[PET-OMat-S (machine-learned potential)] Al4Ag2Ni(100) surface (I4mm), 4.3 Å film: surface energy γ = 1.2 J/m²
[r²SCAN+SOC] Mg2HgZn2Se5 (R3m), (11-20) surface, 4.1 Å film (remark: doubtful: it includes the strain energy of another functional's geometry): surface energy γ = 0.3 J/m²
[DFT-PBEsol] InPtY2(110) surface (P4/mmm), 7.5 Å film: surface energy γ = 1.1 J/m²
[DFT-PBEsol] double perovskite RhLa2MgO6(010) surface, 5.6 Å film: surface energy γ = 1.4 J/m²
[DFT-HSE06] FeSi (Pm-3m), (110) surface, 13.5 Å film (remark: doubtful: it includes the strain energy of another functional's geometry): surface energy γ = 2.1 J/m²
[DFT-PBEsol] Pb7S5Se2(010) surface (P-1), 8.5 Å film: surface energy γ = 0.5 J/m²
[BEEF-vdW] Ti3CN2(100) surface (P4/nmm), 9.0 Å film (remark: doubtful: it includes the strain energy of another functional's geometry): surface energy γ = 3.0 J/m²
[DFT-HSE06] Li2O (lithia) (P42/mnm), (110) facet, 9.1 Å film: surface energy γ = 0.7 J/m²